First-principles data

| Compound | Space group | Case | Theory | Remark | Result |
|---|---|---|---|---|---|
| Rh₁₀SnPb | No. 12 | uniaxial strain ∥ [100]: +2% | LDA | - | density of electronic states g(E) within roughly 0.4 eV on either side of the Fermi level 1.209 states/eV per atom; strain-induced change in total energy 3.944 meV per atom; applied uniaxial stress (σ > 0 for tension) 4.360 GPa |
| ordered Ge₀.₅Si₀.₅O₂ | No. 17 | - | PBEsol | without LO-TO splitting | ω_max(Γ) 1080 1/cm |